DFT results

Task: estimate the r2SCAN result for an O atom (neighbours Ga at 1.92 Å (which has 3 O), Zn at 1.99 Å (4 O), Zn at 2.13 Å (4 O), In at 2.25 Å (4 O); 2.93 Å from the defect) at an O vacancy holding one H (charge 0; as H on metal; the missing O was bonded to 2 In and 1 Ga; nearest metals Ga at 1.7 Å, In at 2.6 Å, Ga at 2.9 Å, Zn at 3.2 Å and Ga at 3.5 Å) in low-density a-InGaZnO4 model with ρ = 5.53 g·cm⁻³ (remark: not checked against measurements; a learned potential made the glass; it may ionize in a larger cell; this form is never the stable one in HSE06).
Answer: ¹⁷O isotropic hyperfine coupling constant -103 MHz, ¹⁷O HFC tensor principal value of least magnitude -93.0 MHz, intermediate-magnitude principal value of the ¹⁷O hyperfine tensor -93.0 MHz and ¹⁷O hyperfine principal value (largest in magnitude) -124 MHz